HSE06 run on GdCuHg7Zn7Se8S8 [Cm] finished: theoretical band gap = 0.91 eV
r²SCAN, quasi-harmonic to first order run on rock-salt nickel oxide finished: αV/3 at 300 K (r2SCAN) = 9.8 10⁻⁶/K, average linear thermal expansion coefficient from 300 to 1000 K calculated with r2SCAN = 11.3 10⁻⁶/K, average Grüneisen parameter at 300 K (r2SCAN) = 1.66, thermal pressure coefficient αK_T at 300 K calculated with r²SCAN = 6.19 MPa/K; vs lab value: linear thermal expansion coefficient = 14 10⁻⁶/K; NiO (trigonal, R-3m): Grüneisen parameter = 1.391 (single crystal, 296 K, ultrasonic pulse)